formula & space group & case & theory & remark & surface energy σ [J m-2] \\
\hline
(010)-oriented monoclinic W4Ni3 surface & Cm & slab thickness = 5.3 Å & DFT (PBEsol) & doubtful: the cells may differ in a second way, such as a distortion that only some of them made, so their differences needn't come from the stated change & 2.80 \\